{"compound": "Ga10AlSbP12", "space_group": "P1", "method": "PET-OMAD-S (machine-learned potential)", "isotropic shear modulus μ (Hill approximation) [GPa]": 27.22, "E_VRH [GPa]": 72.65, "maximum zone-centre phonon frequency ω_max of the modelled cell [1/cm]": 435.6, "E_mix (ref. Ga5AlP6 and Ga5SbP6, both Cm) [meV atom⁻¹]": 6.779, "Poisson's ratio from the Hill-averaged bulk and shear moduli": 0.335, "aggregate compressional wave velocity VP [km s⁻¹]": 5.190}
{"compound": "Pd3PtSe4S4", "space_group": "P-1", "method": "MACE-MPA-0 (machine-learned potential)", "remark": "doubtful: it relaxed to a cell whose proportions differ from the given one's by over 8%", "isotropic shear modulus μ (Hill approximation) [GPa]": 18.41, "E_VRH [GPa]": 45.38, "maximum zone-centre phonon frequency ω_max of the modelled cell [1/cm]": 363.6, "E_mix (ref. PdSeS and PtSeS, both P21/c) [meV atom⁻¹]": -3.022, "Poisson's ratio from the Hill-averaged bulk and shear moduli": 0.233, "aggregate compressional wave velocity VP [km s⁻¹]": 3.060}
{"compound": "AlGa2InS6", "space_group": "R3, #146", "method": "PET-OMat-S+D3(BJ) (machine-learned potential)", "isotropic shear modulus μ (Hill approximation) [GPa]": 29.72, "E_VRH [GPa]": 80.11, "elastic constant C11 [GPa]": 145.9, "elastic constant C12 [GPa]": 76.48, "elastic constant C13 [GPa]": 52.28, "elastic constant C33 [GPa]": 138.2}
{"compound": "ordered Si0.75Ge0.25", "space_group": "P-4m2, #115", "method": "GGA-PBEsol", "isotropic shear modulus μ (Hill approximation) [GPa]": 58.58, "E_VRH [GPa]": 143.7, "Poisson's ratio from the Hill-averaged bulk and shear moduli": 0.227, "aggregate compressional wave velocity VP [km s⁻¹]": 7.271, "polycrystalline shear wave velocity [km s⁻¹]": 4.322, "θD from the mean sound velocity [K]": 518.3}
{"compound": "ordered TiGa0.5Al0.5", "space_group": "Pmmm, #47", "method": "PET-OMat-S (machine-learned potential)", "isotropic shear modulus μ (Hill approximation) [GPa]": 62.49, "E_VRH [GPa]": 157.2}
{"compound": "PbCdLa3Ca3", "space_group": "R-3m, #166", "method": "SevenNet-l3i5 (machine-learned potential)", "isotropic shear modulus μ (Hill approximation) [GPa]": 12.80, "E_VRH [GPa]": 33.37, "elastic constant C11 [GPa]": 45.81, "elastic constant C12 [GPa]": 18.06, "elastic constant C13 [GPa]": 18.21, "elastic constant C33 [GPa]": 54.19}
{"compound": "tetragonal sodium tantalate", "space_group": "P4/mbm, #127", "method": "GGA-PBE", "isotropic shear modulus μ (Hill approximation) [GPa]": 110.8, "E_VRH [GPa]": 262.1, "elastic constant C11 [GPa]": 227.2, "elastic constant C12 [GPa]": 70.17, "elastic constant C13 [GPa]": 59.17, "elastic constant C33 [GPa]": 457.6}
{"compound": "Na3I2Br", "space_group": "P-6m2, #187", "method": "PET-OMat-S (machine-learned potential)", "isotropic shear modulus μ (Hill approximation) [GPa]": 6.94, "E_VRH [GPa]": 18.19, "elastic constant C11 [GPa]": 26.61, "elastic constant C12 [GPa]": 11.40, "elastic constant C13 [GPa]": 8.08, "elastic constant C33 [GPa]": 36.46}
{"compound": "spinel CdAl2S4", "space_group": "Fd-3m", "method": "PET-OMat-S (machine-learned potential)", "isotropic shear modulus μ (Hill approximation) [GPa]": 29.22, "E_VRH [GPa]": 78.13, "elastic constant C11 [GPa]": 98.71, "elastic constant C12 [GPa]": 70.29, "elastic constant C44 [GPa]": 47.16, "Poisson's ratio from the Hill-averaged bulk and shear moduli": 0.337}
{"compound": "Cs2IBr", "space_group": "P4/mmm", "method": "GGA-PBEsol", "isotropic shear modulus μ (Hill approximation) [GPa]": 4.98, "E_VRH [GPa]": 12.98, "E_mix (ref. CsI and CsBr, both Fm-3m) [meV atom⁻¹]": 15.08, "Poisson's ratio from the Hill-averaged bulk and shear moduli": 0.303, "aggregate compressional wave velocity VP [km s⁻¹]": 2.155, "polycrystalline shear wave velocity [km s⁻¹]": 1.146}
{"compound": "Al5Cu4Au", "space_group": "Cm, #8", "method": "PET-OMat-S (machine-learned potential)", "isotropic shear modulus μ (Hill approximation) [GPa]": 50.60, "E_VRH [GPa]": 131.3, "Poisson's ratio from the Hill-averaged bulk and shear moduli": 0.297, "aggregate compressional wave velocity VP [km s⁻¹]": 5.159, "polycrystalline shear wave velocity [km s⁻¹]": 2.771, "θD from the mean sound velocity [K]": 375.5}
{"compound": "ZrPI", "space_group": "P3m1, #156", "method": "PET-OMat-S+D3(BJ) (machine-learned potential)", "isotropic shear modulus μ (Hill approximation) [GPa]": 19.09, "E_VRH [GPa]": 46.69, "elastic constant C11 [GPa]": 80.73, "elastic constant C12 [GPa]": 15.40, "elastic constant C13 [GPa]": 11.94, "elastic constant C33 [GPa]": 34.26}
{"compound": "Ag2La6SiGeS14", "space_group": "P3, #143", "method": "PET-MAD-S 1.6+D3(BJ) (machine-learned potential)", "isotropic shear modulus μ (Hill approximation) [GPa]": 31.09, "E_VRH [GPa]": 80.50, "maximum zone-centre phonon frequency ω_max of the modelled cell [1/cm]": 537.7, "E_mix (ref. La3AgSiS7 and La3AgGeS7, both P63) [meV atom⁻¹]": -0.020, "Poisson's ratio from the Hill-averaged bulk and shear moduli": 0.295, "aggregate compressional wave velocity VP [km s⁻¹]": 4.673}
{"compound": "Pd3Pt3SiGe2", "space_group": "Pm", "method": "PET-OMat-S (machine-learned potential)", "isotropic shear modulus μ (Hill approximation) [GPa]": 38.61, "E_VRH [GPa]": 107.3, "maximum zone-centre phonon frequency ω_max of the modelled cell [1/cm]": 371.4, "E_mix (ref. PdPtGe and PdPtSi, both P1) [meV atom⁻¹]": 3.808, "Poisson's ratio from the Hill-averaged bulk and shear moduli": 0.389, "aggregate compressional wave velocity VP [km s⁻¹]": 4.066}
{"compound": "BaSrZrTiO6", "space_group": "I-4", "method": "rigid-ion Morse (force field)", "remark": "doubtful", "isotropic shear modulus μ (Hill approximation) [GPa]": 90.62, "E_VRH [GPa]": 231.1, "maximum zone-centre phonon frequency ω_max of the modelled cell [1/cm]": 889.7, "Poisson's ratio from the Hill-averaged bulk and shear moduli": 0.275, "aggregate compressional wave velocity VP [km s⁻¹]": 7.164, "polycrystalline shear wave velocity [km s⁻¹]": 3.993}
{"compound": "Ta2O5", "space_group": "Pbam", "method": "GGA-PBE", "isotropic shear modulus μ (Hill approximation) [GPa]": 23.74, "E_VRH [GPa]": 51.02, "experiment": "Ta2O5 (amorphous): Young's modulus = 140 GPa (500 nm thick deposited film, nanoindentation); Ta2O5 (phase not stated): shear modulus = 58 GPa (effective C44 of textured sputtered film, surface acoustic waves)"}
{"compound": "ZnSiN2 (zinc silicon nitride)", "space_group": "R3m, #160", "method": "PBE+D3(BJ)", "isotropic shear modulus μ (Hill approximation) [GPa]": 91.99, "E_VRH [GPa]": 235.9, "elastic constant C11 [GPa]": 328.2, "elastic constant C12 [GPa]": 116.7, "elastic constant C13 [GPa]": 91.59, "elastic constant C33 [GPa]": 367.7}
{"compound": "AlTiO3", "space_group": "R3c, #161", "method": "MACE-MPA-0 (machine-learned potential)", "isotropic shear modulus μ (Hill approximation) [GPa]": 81.18, "E_VRH [GPa]": 214.2, "maximum zone-centre phonon frequency ω_max of the modelled cell [1/cm]": 678.2, "E_mix (ref. Al2O3 and Ti2O3, both R-3c) [meV atom⁻¹]": 116.2, "Poisson's ratio from the Hill-averaged bulk and shear moduli": 0.319, "aggregate compressional wave velocity VP [km s⁻¹]": 8.488}
{"compound": "ordered Mg0.75Cd0.25O", "space_group": "P-43m, #215", "method": "SevenNet-l3i5+D3(BJ) (machine-learned potential)", "isotropic shear modulus μ (Hill approximation) [GPa]": 34.51, "E_VRH [GPa]": 93.95, "maximum zone-centre phonon frequency ω_max of the modelled cell [1/cm]": 525.6, "E_mix (ref. CdO and MgO, both F-43m) [meV atom⁻¹]": 9.097, "Poisson's ratio from the Hill-averaged bulk and shear moduli": 0.361, "aggregate compressional wave velocity VP [km s⁻¹]": 6.329}
{"compound": "InGaSb2", "space_group": "P3m1", "method": "GGA-PBEsol", "remark": "doubtful", "isotropic shear modulus μ (Hill approximation) [GPa]": 22.01, "E_VRH [GPa]": 57.13, "elastic constant C11 [GPa]": 75.69, "elastic constant C12 [GPa]": 36.70, "elastic constant C13 [GPa]": 25.67, "elastic constant C33 [GPa]": 97.70}
{"compound": "ScYN2", "space_group": "C2/m, #12", "method": "GGA-PBEsol", "isotropic shear modulus μ (Hill approximation) [GPa]": 139.6, "E_VRH [GPa]": 334.9}
{"compound": "TlGaTe2", "space_group": "I4/mcm", "method": "r²SCAN", "isotropic shear modulus μ (Hill approximation) [GPa]": 14.62, "E_VRH [GPa]": 36.87, "elastic constant C11 [GPa]": 37.88, "elastic constant C12 [GPa]": 17.74, "elastic constant C13 [GPa]": 14.19, "elastic constant C33 [GPa]": 68.64}
{"compound": "HfTi2N3", "space_group": "I4/mmm", "method": "PET-MAD-S 1.6 (machine-learned potential)", "isotropic shear modulus μ (Hill approximation) [GPa]": 146.8, "E_VRH [GPa]": 365.6, "elastic constant C11 [GPa]": 443.1, "elastic constant C12 [GPa]": 206.8, "elastic constant C13 [GPa]": 96.35, "elastic constant C33 [GPa]": 472.7}
{"compound": "MoTaN2", "space_group": "P63/mmc, #194", "method": "PET-OMat-S (machine-learned potential)", "isotropic shear modulus μ (Hill approximation) [GPa]": 240.8, "E_VRH [GPa]": 589.6, "elastic constant C11 [GPa]": 628.2, "elastic constant C12 [GPa]": 218.2, "elastic constant C13 [GPa]": 180.3, "elastic constant C33 [GPa]": 803.8}
{"compound": "SnGe2Si11C2", "space_group": "Cm, #8", "method": "MACE-MPA-0 (machine-learned potential)", "isotropic shear modulus μ (Hill approximation) [GPa]": 33.75, "E_VRH [GPa]": 86.93, "maximum zone-centre phonon frequency ω_max of the modelled cell [1/cm]": 554.9, "E_mix (ref. Ge3Si11C2 and Sn3Si11C2, both Cm) [meV atom⁻¹]": 14.08}
{"compound": "Ge3SSeTe", "space_group": "Cm, #8", "method": "GGA-PBE", "isotropic shear modulus μ (Hill approximation) [GPa]": 20.18, "E_VRH [GPa]": 50.15, "Poisson's ratio from the Hill-averaged bulk and shear moduli": 0.242, "aggregate compressional wave velocity VP [km s⁻¹]": 3.411, "polycrystalline shear wave velocity [km s⁻¹]": 1.989, "θD from the mean sound velocity [K]": 225.4}
{"compound": "SnGeS4", "space_group": "P2/m", "method": "PET-OMat-S+D3(BJ) (machine-learned potential)", "isotropic shear modulus μ (Hill approximation) [GPa]": 22.02, "E_VRH [GPa]": 55.57, "Poisson's ratio from the Hill-averaged bulk and shear moduli": 0.262}
{"compound": "Mg3Li2As2Se", "space_group": "P4/mmm, #123", "method": "PET-OMat-S (machine-learned potential)", "isotropic shear modulus μ (Hill approximation) [GPa]": 24.59, "E_VRH [GPa]": 63.56, "elastic constant C11 [GPa]": 85.61, "elastic constant C12 [GPa]": 49.89, "elastic constant C13 [GPa]": 24.39, "elastic constant C33 [GPa]": 92.39}
{"compound": "ordered Si0.5Ge2.5N4", "space_group": "I-4, #82", "method": "GGA-PBEsol", "isotropic shear modulus μ (Hill approximation) [GPa]": 107.5, "E_VRH [GPa]": 274.5, "maximum zone-centre phonon frequency ω_max of the modelled cell [1/cm]": 865.3, "E_mix (ref. Si3N4 and Ge3N4, both I-43d) [meV atom⁻¹]": 2.824, "Poisson's ratio from the Hill-averaged bulk and shear moduli": 0.277, "hardness (Vickers, empirical estimate) [GPa]": 16.23}
{"compound": "PtPd3Sc4Sb4", "space_group": "P-43m, #215", "method": "MACE-MPA-0 (machine-learned potential)", "isotropic shear modulus μ (Hill approximation) [GPa]": 39.47, "E_VRH [GPa]": 104.6, "maximum zone-centre phonon frequency ω_max of the modelled cell [1/cm]": 206.9, "E_mix (ref. ScPdSb and ScPtSb, both F-43m) [meV atom⁻¹]": 0.802, "Poisson's ratio from the Hill-averaged bulk and shear moduli": 0.325, "aggregate compressional wave velocity VP [km s⁻¹]": 4.481}
{"compound": "TaVN2", "space_group": "P-6m2", "method": "SevenNet-0 (machine-learned potential)", "isotropic shear modulus μ (Hill approximation) [GPa]": 92.84, "E_VRH [GPa]": 256.8, "elastic constant C11 [GPa]": 569.8, "elastic constant C12 [GPa]": 354.1, "elastic constant C13 [GPa]": 165.7, "elastic constant C33 [GPa]": 777.6}
{"compound": "CeCoSn", "space_group": "P4/nmm", "method": "PET-OMat-S (machine-learned potential)", "isotropic shear modulus μ (Hill approximation) [GPa]": 24.46, "E_VRH [GPa]": 65.77, "elastic constant C11 [GPa]": 128.0, "elastic constant C12 [GPa]": 67.69, "elastic constant C13 [GPa]": 28.87, "elastic constant C33 [GPa]": 132.3}